First-principles data

ZrN (space group Fm-3m, No. 225), P at an interstitial site, most stable site, P takes a site of N and pushes that atom out, P next to 1 N, host N displaced off the lattice sites | DFT (r2SCAN) | shortest P-N interatomic distance 1.70 Å | P offset from the closest perfect-lattice N position (a vacancy) 0.02 Å